DFT results

GGA-PBEsol run on Ru at the Σ13 (510)[001] symmetric tilt grain boundary in bcc Mo, areal solute density 1/0.76 nm⁻² (remark: the same calculation in r2SCAN missed its lab check) finished: min E_seg vs. substitutional solute in bulk Mo (E_seg < 0: segregation favored) = -0.82 eV